Computed values

With AM05, we obtain for a Pd2RuSc3(101) slab (P4/mmm, tetragonal) (9.2 Å thin film) (remark: doubtful: it includes the strain energy of another functional's geometry) a surface formation energy of 2.06 J/m^2. With r²SCAN, we obtain for a NbBa2O4(001) slab (I4/mmm, tetragonal) (13.2 Å thin film) a surface formation energy of 0.48 J/m^2.